First-principles data

Calculations on Mg on Zr's site next to a vacancy of O in monoclinic ZrO2 (space group P21/c) (charge +1, spin 1/2, on the O site with 3 Zr at a mean 2.09 Å, about C1 symmetry) with PBEsol on HSE06 geometries (remark: this charge is never the stable one) yield a combined contribution of all magnesium atoms to the net spin magnetisation of 0.00 electrons, a combined contribution of all oxygen atoms to the net spin magnetisation of 1.03 electrons and a combined contribution of all zirconium atoms to the net spin magnetisation of -0.03 electrons.
Calculations on substitutional Sc on the Mg site complexed with an O vacancy defect in MgO (net charge 0, spin state S = 1/2, defect symmetry ~C2v) with r2SCAN on HSE06 geometries yield a combined contribution of all magnesium atoms to the net spin magnetisation of 0.19 electrons, a combined contribution of all oxygen atoms to the net spin magnetisation of 0.16 electrons and a combined contribution of all scandium atoms to the net spin magnetisation of 0.65 electrons.
Calculations on substitutional Mg on the Ti site complexed with an O vacancy defect in tetragonal TiSrO$_{3}$ (+1 charge state, total spin 1/2, on the oxygen site whose 4 Sr and 2 Ti neighbors are on average 2.49 Å away, approximate point group C1) with DD-PBE0 on HSE06 geometries (remark: this charge is never the stable one; some of the distortion may be the host's own) yield a combined contribution of all magnesium atoms to the net spin magnetisation of 0.00 electrons, a combined contribution of all oxygen atoms to the net spin magnetisation of 1.07 electrons, a combined contribution of all strontium atoms to the net spin magnetisation of -0.01 electrons and a combined contribution of all titanium atoms to the net spin magnetisation of -0.06 electrons.